{"compound": "In3Te4", "space_group": "R-3m", "system": "+1% (0001) biaxial strain, out-of-plane dimension fixed", "method": "r2SCAN+D3(BJ)", "softest optical mode frequency at q = 0 (negative if unstable) [cm⁻¹]": 11.59}
{"compound": "Co2NiGe2", "space_group": "R3m", "method": "SevenNet-l3i5 (machine-learned potential)", "remark": "without LO-TO splitting", "highest Γ-point phonon frequency [cm⁻¹]": 266}
{"compound": "KTlS", "space_group": "P3m1", "method": "HSE06", "remark": "doubtful: it includes the strain energy of another functional's geometry", "ΔE_f [eV atom⁻¹]": -0.75}
{"compound": "GaAl3N2As2", "space_group": "P3m1", "method": "PET-OMAD-S (machine-learned potential)", "ΔE_f [eV atom⁻¹]": -0.40}
{"compound": "CsVCl6", "space_group": "F-43m", "method": "MACE-MPA-0 (machine-learned potential)", "longitudinal sound velocity v_l (polycrystalline) [km s⁻¹]": 1.103, "shear sound speed (polycrystalline) [km s⁻¹]": 0.523, "elastic Debye temperature θ_D [K]": 51.41}
{"compound": "RbCuZnSe2", "space_group": "Cmme", "method": "PBEsol", "remark": "doubtful", "hole effective mass (harmonic mean over directions) [mₑ]": 1.020}
{"compound": "Cd3Pt4Cu", "space_group": "I4/mmm", "method": "r²SCAN", "remark": "doubtful: two programs disagree under PBEsol", "cell length c [angstrom]": 15.18}
{"compound": "NbAuAl", "space_group": "P63/mmc", "method": "LDA", "remark": "without LO-TO splitting", "highest Γ-point phonon frequency [cm⁻¹]": 340}
{"compound": "PtPd5GeSi2", "space_group": "Amm2", "method": "PBEsol", "bulk modulus [GPa]": 196}
{"compound": "Cd2SnS3", "space_group": "P-3m1", "system": "lattice fixed to that of Pb2SnS3", "method": "PBEsol", "average nearest-neighbour interatomic distance [angstrom]": 2.902, "average distance from the Cd site to its 6 nearest neighbors [angstrom]": 2.883}
{"compound": "CdSiN2", "space_group": "I-42d", "system": "biaxial ε_∥ = +1.2%, (001) plane", "method": "PBEsol", "calculated E_gap [eV]": 1.79}
{"compound": "CaSc2TiO6", "space_group": "R3", "method": "r2SCAN+D3(BJ)-ATM", "hole effective mass (harmonic mean over directions) [mₑ]": 2.052}
{"compound": "SnSiO4", "space_group": "P2/c", "method": "PET-OMat-S (machine-learned potential)", "softest optical mode frequency at q = 0 (negative if unstable) [cm⁻¹]": 146.9, "lattice thermal conductivity at 300 K, averaged over x, y and z [W m-1 K-1]": 15.61, "isotopically pure lattice thermal conductivity κ_pure at 300 K, averaged over x, y and z [W m-1 K-1]": 16.07}
{"compound": "Ag2B2SeS3", "space_group": "P1", "method": "HSE06", "remark": "doubtful: it relaxed to a cell whose proportions differ from the given one's by over 8%", "volume [Å^3/atom]": 22.3}
{"compound": "CsRb4Cl5", "space_group": "Immm", "method": "HSE12s", "volume [Å^3/atom]": 37.8}
{"compound": "MgZnTe2", "space_group": "Pmn21", "method": "PBEsol", "volume [Å^3/atom]": 30.6}
{"compound": "PtCd3", "space_group": "Pmmm", "method": "TPSS", "volume [Å^3/atom]": 18.7}
{"compound": "Al2PSb", "space_group": "R3m", "system": "uniaxial strain ε = +2.25% along [0001]", "method": "HSE06", "softest optical mode frequency at q = 0 (negative if unstable) [cm⁻¹]": 49.18}
{"compound": "Se2S", "space_group": "C2", "method": "HSE06+D3", "unit-cell parameter a [angstrom]": 7.824, "b-axis length [angstrom]": 4.765, "cell length c [angstrom]": 4.714, "density [g/cm³]": 3.591, "average nearest-neighbour interatomic distance [angstrom]": 2.201, "β (conventional cell) [degrees]": 90.29}
{"compound": "Nb11Os", "space_group": "Immm", "method": "PBEsol", "bulk modulus [GPa]": 199}
{"compound": "MnRh2Ga", "space_group": "Fm-3m", "system": "uniaxial strain ε = +0.75% along [001]", "method": "LDA+SOC", "net magnetic moment μ [μB per atom]": 1.02}
{"compound": "Co4Pd3Pt", "space_group": "I4/mmm", "method": "EAM (force field)", "volume [Å^3/atom]": 13.0}
{"compound": "Cs3NaMoWO8", "space_group": "P3m1", "system": "biaxial ε_∥ = -0.5%, (0001) plane", "method": "PBEsol", "volume [Å^3/atom]": 20.0}
{"compound": "Ca2HfSnO6", "space_group": "C2/m", "method": "HLE17", "calculated E_gap [eV]": 4.37}
{"compound": "In2SbBi", "space_group": "P-4m2", "method": "PBEsol", "remark": "doubtful: two programs disagree under PBEsol", "lattice thermal conductivity at 300 K, averaged over x, y and z [W m-1 K-1]": 4.510, "phonon thermal conductivity along the c-axis at 300 K [W m-1 K-1]": 4.355, "isotopically pure lattice thermal conductivity κ_pure at 300 K, averaged over x, y and z [W m-1 K-1]": 4.516}
{"compound": "Rb3AuI2", "space_group": "I4/mmm", "method": "r²SCAN", "ΔE_f [eV atom⁻¹]": -1.31}
{"compound": "MgHgS2", "space_group": "P-4m2", "method": "AK13", "hole effective mass (harmonic mean over directions) [mₑ]": 0.688}
{"compound": "Lu2AuZn", "space_group": "Pm", "system": "lattice fixed to that of Y2AuZn", "method": "HSE06", "mean density of states in a window of roughly ±0.2 eV centred on E_F [states/eV per atom]": 0.438, "mean Fermi velocity ⟨v_F⟩ [10⁵ m/s]": 4.307}
{"compound": "Cd3In2GaSb3S3", "space_group": "Cm", "method": "PBEsol", "bulk modulus [GPa]": 50}
{"compound": "Si5C3Ge2", "space_group": "I-4m2", "system": "+1.6% (001) biaxial strain, out-of-plane dimension fixed", "method": "HSE06", "mean density of states in a window of roughly ±0.2 eV centred on E_F [states/eV per atom]": 0.084, "average in-plane normal stress (+ tensile, − compressive) [GPa]": 4.580}
{"compound": "Sn5Pb4Si3", "space_group": "P3m1", "method": "PET-MAD-S 1.6 (machine-learned potential)", "ΔE_f [eV atom⁻¹]": 0.25}
{"compound": "Al3BPAsSb2", "space_group": "Amm2", "method": "PBEsol", "remark": "doubtful", "softest optical mode frequency at q = 0 (negative if unstable) [cm⁻¹]": 46.20}